First-principles data

crystal & symmetry & theory & result \\
\hline
Cs2CdGeCl6 & Fm-3m & HSE06 & calculated band gap 2.71 eV \\
ScSn2TaO6 & Pc & r2SCAN+rVV10 & magnetization M 0.00 μB per atom \\